DFT results

Calculations on a neutral titanium-on-platinum antisite defect in Ti2PtNiAl2 [P-6m2, hexagonal] (36-atom host supercell, chemical potentials taken from the elemental phases) with TM (remark: doubtful: it includes the strain energy of another functional's geometry) yield a defect formation energy of 2.02 eV.
Calculations on Zr2TiS3Se3 [Cm, monoclinic] with HSE06+D3 yield a calculated electronic band gap of 0.84 eV.
Calculations on Cd2STe [Pmn21, orthorhombic] with DFT-PBEsol yield a ΔH_f of -0.49 eV/atom.
With DFT-HSE06, we obtain for a (11-20)-oriented TaNbN surface [P-3m1, trigonal] (9.3 Å thick film) a mean density of states in a window of roughly ±0.2 eV centred on E_F of 0.381 states/eV per atom.